When tetragonal KHf₂Sb₂O (P4/mbm) is calculated with r²SCAN, the atomic volume is 26 Å^3/atom.